First-principles data

According to PET-OMAD-S (machine-learned potential), Ti2Nb2In(010) surface (space group No. 12) (slab thickness = 11.1 Å) has a surface energy σ of 1.81 J/m^2. At the r2SCAN level, Sc2GaTe(110) surface (space group No. 63) (slab thickness = 8.0 Å) shows a surface energy σ of 1.31 J/m^2. According to PET-OMat-S (machine-learned potential), BaSr2Ga2Si2(100) surface (space group No. 71) (slab thickness = 10.4 Å) has a surface energy σ of 0.68 J/m^2. At the PBEsol level, CsCl-type GdCu(110) surface (slab thickness = 12.2 Å) shows a surface energy σ of 1.10 J/m^2. According to r2SCAN, the (001) surface of MoRu6Al5 (space group Immm) (6.3 Å film) has a surface energy σ of 2.43 J/m^2. At the PBEsol level, La3ScO6(010) surface (space group No. 38) (slab thickness = 4.7 Å) (remark: doubtful: the cell's symmetry or starting geometry may have kept it from a lower structure) shows a surface energy σ of 1.96 J/m^2. According to LDA, the (010) surface of La6BiSe5 (space group C2/m) (13.0 Å film) (remark: doubtful: it includes the strain energy of another functional's geometry) has a surface energy σ of 1.00 J/m^2. According to LDA, Au2Ag3(100) surface (space group No. 43) (slab thickness = 9.7 Å) (remark: doubtful: it includes the strain energy of another functional's geometry) has a surface energy σ of 1.17 J/m^2.